First-principles data

GaN(10-10), with one F on each top Ga and one H on each top N, surface F atom (bonded to Ga, and to Hf of the adsorbate; level with the adsorbate-free surface's top heavy atom) beside reacted HfCl4 (turned into Cl4FHf (with F from the slab, on F and Ga)), surface concentration Γ = 1.01 nm⁻² by r2SCAN ΔSCF on r2SCAN+rVV10 geometries (remark: its lab check passed, but had no case like this; other products may be lower) => F 1s BE (vs. E_vac of the adsorbate-free surface, one-point calibration to experiment) 691.71 eV
Ge(100)-(2×1):H with H–Ge–Ge–H dimers, F atom (in F2N; bonded to N; one of 2 alike) of reacted NF3 (split into F2N (on Ge) and F (on Ge)), surface concentration Γ = 0.78 nm⁻² by r2SCAN ΔSCF on r2SCAN+rVV10 geometries (remark: other products may be lower; less sure, as electrons probably drifted into a level that the hole pulls down) => F 1s BE (vs. E_vac of the adsorbate-free surface, one-point calibration to experiment) 690.34 eV
monoclinic HfO2 (-111) surface after fluorination (18.3 × 10¹⁴ F atoms/cm²), surface F atom (bonded to Hf; 0.5 Å below the adsorbate-free surface's top heavy atom) beside intact adsorbed SiH2(NHtBu)2, surface concentration Γ = 0.76 nm⁻² by r2SCAN ΔSCF on r2SCAN+rVV10 geometries (remark: its lab check passed, but had no case like this; the surface is metastable, as it has a lower form; a bond of the surface opens) => F 1s BE (vs. E_vac of the adsorbate-free surface, one-point calibration to experiment) 691.16 eV
pristine monoclinic ZrO2(-111), F atom (bonded to W, and to Zr of the surface; one of 3 alike) of intact adsorbed WF6, surface concentration Γ = 0.75 nm⁻² by r2SCAN ΔSCF on r2SCAN+rVV10 geometries (remark: its lab check passed, but had no case like this; at best metastable, as a reacted form is lower) => F 1s BE (vs. E_vac of the adsorbate-free surface, one-point calibration to experiment) 690.90 eV
AlN(10-10) (clean surface), F atom (in BF2; bonded to B) of reacted BF3 (split into BF2 (on Al and N) and F (on Al)), surface concentration Γ = 1.08 nm⁻² by r2SCAN ΔSCF on r2SCAN+rVV10 geometries (remark: its lab check passed, but had no case like this; other products may be lower) => F 1s BE (vs. E_vac of the adsorbate-free surface, one-point calibration to experiment) 692.56 eV
bare (111)-oriented copper surface, F atom (bonded to Sn, and to Cu of the surface; one of 3 alike) of intact adsorbed SnF4, surface concentration Γ = 1.14 nm⁻² by RPBE ΔSCF on r2SCAN+rVV10 geometries (remark: its lab check passed, but had no case like this; partly dissociated, with a bond stretched by over 18%) => F 1s binding energy (referenced to the Fermi level, calibrated to one measured line) 683.59 eV
(010)-oriented monoclinic HfO2 between two (001)-oriented TiN electrodes, added F atom (bonded to 5 Ti at 2.27 to 2.34 Å; in the electrode's outer plane) at F on N's site (in the electrode's outer plane) in a stack by r2SCAN ΔSCF (remark: atoms' shifts narrowly missed their lab check; one small model of the interface; the stack has a lower, rebuilt form; the oxide's binding energies are probably too high) => F 1s BE (vs. EF, calibrated to one measured line) 686.24 eV
hydroxyl-terminated bixbyite Y2O3(111) with 3.1 bridging OH groups per square nanometer, F atom (in C5HF6O2; bonded to C; one of 6 alike) of reacted hexafluoroacetylacetone (enol) (split into C5HF6O2 (on Y) and H (on O)), surface concentration Γ = 0.52 nm⁻² by PBEsol ΔSCF on r2SCAN+rVV10 geometries (remark: its lab check passed, but had no case like this; other products may be lower) => F 1s BE (vs. E_vac of the adsorbate-free surface, one-point calibration to experiment) 692.86 eV
a-HfO2-coated WSe2 monolayer, added F atom (bonded to 2 W at 2.10 to 2.11 Å with an angle of 100°; 2.1 Å into the monolayer WSe2 from the interface) at a Se vacancy with added 2 F (charge -1; spin moment 1 μB; 1.3 Å into the monolayer WSe2 from the interface) in a stack by r2SCAN ΔSCF on HSE06+D3(BJ) geometries (remark: atoms' shifts narrowly missed their lab check; one small model of the interface; the mean of any spin-split line) => F 1s core binding energy relative to EV of monolayer WSe2, with one-line calibration to experiment 684.30 eV
bare (110)-oriented molybdenum surface, F atom (bonded to Ta, and to 2 Mo of the surface) of intact adsorbed TaF5, surface concentration Γ = 0.89 nm⁻² by r2SCAN ΔSCF on r2SCAN+rVV10 geometries (remark: its lab check passed, but had no case like this; partly dissociated, with a bond stretched by over 18%) => F 1s binding energy (referenced to the Fermi level, calibrated to one measured line) 684.45 eV